PBEsol on r2SCAN+rVV10 geometries gives the short-circuited CoSi₂/o-Hf₀.₅Zr₀.₅O₂/CoSi₂ heterostructure (polar Pca2_1 phase, Si-terminated electrodes, all layers (001)-oriented) (8 cation planes thick, ordered alloy, fluorite-type CoSi2 strained to fit the film, abrupt single-domain model, polarization counted from cubic fluorite, with 1 O added for each outermost cation at its top interface, polarized toward the top interface) (remark: the same calculation in HSE06 missed its lab check; the electrode is strained by up to 5.1%; an electrode reconstructed) an n-type SBH (polarization away from the interface) of 1.22 eV, an n-type SBH (polarization into the interface) of 0.96 eV, a hole barrier height for polarization directed away from the interface of 2.80 eV and a Φp (P pointing toward the interface) of 3.06 eV. HSE06 band edges on the r2SCAN+rVV10 line-up predicts that a short-circuited Mo(110)/HfO₂(001)/Mo(110) capacitor with a polar Pca2_1 film (ferroelectric thickness 10 cation layers, mismatch strain applied to the bcc Mo metal, abrupt junctions, one domain, P referred to centrosymmetric cubic fluorite) (remark: this method missed its lab check) has an n-type SBH (polarization away from the interface) of 2.35 eV, an n-type SBH (polarization into the interface) of 2.79 eV, a hole barrier height for polarization directed away from the interface of 3.80 eV and a Φp (P pointing toward the interface) of 3.35 eV. TASK on r2SCAN+rVV10 geometries gives a short-circuited W(110)/ZrO₂(001)/W(110) capacitor with a polar Pca2_1 film (8-cation-layer film, bcc W coherently strained to the film, atomically sharp interfaces, monodomain, polarization referenced to cubic fluorite, top interface: −1/2 O and +1/2 N per outermost cation, polarization toward the top interface) (remark: the same calculation in HSE06 missed its lab check) an n-type SBH (polarization away from the interface) of 1.84 eV, an n-type SBH (polarization into the interface) of 1.63 eV, a hole barrier height for polarization directed away from the interface of 3.29 eV and a Φp (P pointing toward the interface) of 3.50 eV. LDA on r2SCAN+rVV10 geometries gives a shorted capacitor of polar (Pca21) HfO2 (001) between Nb(110) electrodes (8 cation planes thick, bcc Nb strained to fit the film, abrupt single-domain model, polarization counted from cubic fluorite) (remark: the same calculation in HSE06 missed its lab check) an n-type SBH (polarization into the interface) of 1.60 eV. TASK on r2SCAN+rVV10 geometries gives (100)-oriented t-Hf₀.₅Zr₀.₅O₂ (P42/nmc) between two platinum (110) electrodes shorted together (8 cation planes thick, ordered alloy, clamped to the polar phase's lattice, pseudocubic indices, fourfold axis in the plane along the polar phase's long axis, fcc Pt strained to fit the film, abrupt single-domain model) (remark: the same calculation in HSE06 missed its lab check; the electrode is strained by up to 5.7%; an electrode reconstructed) an n-type Schottky barrier height ΦBn (mean of the two interfaces) of 2.58 eV and a p-type SBH (average of both contacts) of 2.90 eV. PBEsol with a finer k-mesh on r2SCAN+rVV10 geometries gives an orthorhombic (Pca2_1) Hf₀.₅Zr₀.₅O₂(001) ferroelectric capacitor with Ta-terminated TaN(111) electrodes at zero bias (film: 8 cation layers of ordered alloy, electrodes: rock-salt TaN strained to film, model: abrupt and single-domain, P reference: cubic fluorite, top interface: 1/2 O added per outermost cation, P direction: toward top) (remark: the same calculation in HSE06 missed its lab check; an electrode reconstructed) an n-type SBH (polarization away from the interface) of 0.82 eV, an n-type SBH (polarization into the interface) of 0.94 eV, a hole barrier height for polarization directed away from the interface of 3.23 eV and a Φp (P pointing toward the interface) of 3.11 eV. TASK on r2SCAN+rVV10 geometries predicts that an orthorhombic (Pca2_1) HfO₂(001) ferroelectric capacitor with Ti-terminated TiN(111) electrodes at zero bias (8 cation planes thick, rock-salt TiN strained to fit the film, abrupt single-domain model, polarization counted from cubic fluorite, with 1/2 O added and 1/2 H added for each outermost cation at its top interface, polarized away from the top interface) (remark: the same calculation in HSE06 missed its lab check) has an n-type SBH (polarization away from the interface) of 1.50 eV, an n-type SBH (polarization into the interface) of 1.63 eV, a hole barrier height for polarization directed away from the interface of 4.35 eV and a Φp (P pointing toward the interface) of 4.22 eV. HSE06 band edges on the r2SCAN+rVV10 line-up predicts that a shorted capacitor of wurtzite Al0.67Sc0.33N (0001) on Ti-ended TiN(111) and under W(110) (8 cation planes thick, ordered alloy with zigzag chains of the rarer cation, rock-salt TiN and bcc W strained to fit the film, abrupt single-domain model, polarized away from the top interface) (remark: this method missed its lab check; the bottom electrode is strained by up to 5.6%) has an n-type SBH (polarization away from the interface) of 1.38 eV, an n-type SBH (polarization into the interface) of 2.16 eV, a hole barrier height for polarization directed away from the interface of 2.92 eV and a Φp (P pointing toward the interface) of 2.15 eV. r2SCAN+rVV10 predicts that a short-circuited metal-ferroelectric-metal capacitor with (001)-oriented Pca21 Hf₀.₅Zr₀.₅O₂ and TiC(110) electrodes (8 cation planes thick, ordered alloy, rock-salt TiC strained to fit the film, single domain, polarization counted from cubic fluorite) (remark: the same calculation in HSE06 missed its lab check; an electrode reconstructed; an interface reacted) has an n-type SBH (polarization away from the interface) of 1.77 eV, an n-type SBH (polarization into the interface) of 1.24 eV, a hole barrier height for polarization directed away from the interface of 2.84 eV and a Φp (P pointing toward the interface) of 3.37 eV. HSE06 band edges on the r2SCAN+rVV10 line-up gives a shorted capacitor of polar (Pca21) ZrO2 (001) between Ti-ended TiN(111) electrodes (8 cation planes thick, rock-salt TiN strained to fit the film, abrupt single-domain model, polarization counted from cubic fluorite, with 1/2 O added for each outermost cation at its top interface, polarized away from the top interface) (remark: this method missed its lab check; a band edge is near the Fermi level in r2SCAN+rVV10, so carriers may spill into the film; electrons in the film probably pin an interface's barrier) an n-type SBH (polarization away from the interface) of 0.97 eV, an n-type SBH (polarization into the interface) of 0.65 eV, a hole barrier height for polarization directed away from the interface of 4.59 eV and a Φp (P pointing toward the interface) of 4.91 eV. PBEsol with a finer k-mesh on r2SCAN+rVV10 geometries predicts that (0001)-oriented wurtzite Zn₀.₆₇Mg₀.₃₃O between short-circuited aluminum-terminated IrAl(001) electrodes (8 cation layers, chemically ordered alloy with zigzag chains of the minority cation, CsCl-structured IrAl strained to fit the film, single ferroelectric domain) (remark: the same calculation in HSE06 missed its lab check; the electrode is strained by up to 6.2%; an interface reacted; a band edge is near the Fermi level in r2SCAN+rVV10, so carriers may spill into the film) has an n-type SBH (polarization away from the interface) of -0.94 eV, an n-type SBH (polarization into the interface) of -0.39 eV, a hole barrier height for polarization directed away from the interface of 2.54 eV and a Φp (P pointing toward the interface) of 1.99 eV. spin-polarized r2SCAN+rVV10 on geometries relaxed without spin gives a short-circuited W(110)/Hf₀.₅Zr₀.₅O₂(001)/W(110) capacitor with a polar Pca2_1 film (8 cation planes thick, ordered alloy, bcc W strained to fit the film, abrupt single-domain model, polarization counted from cubic fluorite, with Mo in place of all the outermost cations and 1 O added for each outermost cation at its top interface, polarized toward the top interface) (remark: the same calculation in HSE06 missed its lab check) an n-type SBH (polarization away from the interface) of 1.57 eV, an n-type SBH (polarization into the interface) of 2.23 eV, a hole barrier height for polarization directed away from the interface of 3.05 eV and a Φp (P pointing toward the interface) of 2.40 eV.